| Formula | Symmetry | System | Theory | Remark | Formation energy [eV] |
|---|---|---|---|---|---|
| TiPt2SSe5 | P3m1, no. 156 | neutral vacant selenium site (Va_Se) (site 2 of 5), 36-atom cell, μ_i = μ_i(pure element) | r²SCAN | doubtful: it includes the strain energy of another functional's geometry | 1.82 |
| Ga2Al5Sb7 | R3m, no. 160 | neutral vacant antimony site (Va_Sb) (site 7 of 7), 42-atom cell, μ_i = μ_i(pure element) | r²SCAN+D3(BJ) | - | 3.99 |
| Hf6RuGa2 | P-62m | neutral Hf vacancy (14-fold site), 27-atom cell, from the pure elements | HSE | doubtful: it includes the strain energy of another functional's geometry | 2.71 |
| SrMgAl3 | I-4m2 | neutral Mg interstitial, 45-atom cell, from the pure elements | HSE | doubtful: it includes the strain energy of another functional's geometry | 1.99 |
| LaIr6Sn4 | P-6m2 | neutral Ar interstitial, 33-atom cell, from the pure elements | GGA-PBEsol | - | 6.92 |
| BaAuGe | P6_3/mmc, no. 194 | neutral native germanium interstitial (Ge_i), 24-atom cell, μ_i = μ_i(pure element) | GGA-PBEsol | doubtful | 0.14 |
| Y4Ag | I4/mmm, no. 139 | neutral native silver interstitial (Ag_i), 25-atom host supercell, Ag-rich regime | WC | doubtful: it includes the strain energy of another functional's geometry | 0.16 |
| Mg2GeO4 | Fddd | neutral Mg vacancy, 28-atom cell, from the pure elements | GGA-PBEsol | - | 8.63 |